| formula | case | functional | remark | thermochemical threshold energy at 0 K [eV] |
|---|---|---|---|---|
| gas-phase dissociative ionization e⁻ + tBuF → CH3CFCH3 + CH3⁺ + 2 e⁻ | parent molecule: tert-butyl fluoride | r²SCAN-D4//ωB97X-D3(BJ) | - | 13.56 |
| the gas-phase dissociative ionization e⁻ + AlMe(iPr) → Al(iPr)⁺ + CH3 + 2 e⁻ | - | CCSD(T)//ωB97X-D3(BJ) | not checked against measurements | 9.17 |